DFT results

| crystal | symmetry | system | method | remark | binding energy to the dislocation (positive if they attract, Fermi level 0.49 eV above the valence band) [eV] | binding energy to the dislocation (positive if they attract, Fermi level 1.72 eV above the valence band) [eV] |
|---|---|---|---|---|---|---|
| SiC | No. 216 | interstitial hydrogen at the 30° Shockley partial with an silicon core, Burgers vector 1/6⟨112⟩, line along ⟨110⟩, glide plane (111), core structure: glide set, with its core atoms paired along the line, one defect per 12.3 Å of line | r²SCAN | this method missed its lab check in Si | 1.55 | 0.72 |